Calculated properties

| Compound | Space group | System | Theory | Result |
|---|---|---|---|---|
| BaMg2Au2 | I4/mmm, #139 | silver substitutional on gold, 1 of 10 replaced | r²SCAN+rVV10 | density of electronic states g(E) within roughly 0.4 eV on either side of the Fermi level 0.483 states/eV per atom |
| La6RhZn2 | P-62m, #189 | neutral interstitial rhodium, 27-site supercell | HSE06 | density of electronic states g(E) within roughly 0.4 eV on either side of the Fermi level 0.928 states/eV per atom |
| CoPtSe4 | - | 2D sheet | rev-vdW-DF2 | density of electronic states g(E) within roughly 0.4 eV on either side of the Fermi level 0.798 states/eV per atom |
| V2Ru3In | P4/mmm | neutral Ru vacancy (4-fold site), 24-atom cell | PBEsol | density of electronic states g(E) within roughly 0.4 eV on either side of the Fermi level 0.861 states/eV per atom |
| SrFeCr2O8 | P-3m1, #164 | neutral interstitial hydrogen, 36-site supercell | r2SCAN | density of electronic states g(E) within roughly 0.4 eV on either side of the Fermi level 0.259 states/eV per atom; spin polarization near the Fermi level -77.76 %; net magnetic moment of the simulation cell (spin only) 13 μB; largest single-site spin moment (m_max) 3.782 μB |
| Y2Ir3AuSi4 | C222, #21 | neutral silicon-site vacancy (site 2 of 3), 40-site supercell | r2SCAN | density of electronic states g(E) within roughly 0.4 eV on either side of the Fermi level 0.516 states/eV per atom |
| MgHf2Zr | P4mm | In substituting for Mg, 1 in 9 | BLYP | density of electronic states g(E) within roughly 0.4 eV on either side of the Fermi level 0.944 states/eV per atom |
| Ir3InB | Pm-3m, #221 | neutral indium-site vacancy, 40-site supercell | HSE06 | density of electronic states g(E) within roughly 0.4 eV on either side of the Fermi level 0.303 states/eV per atom |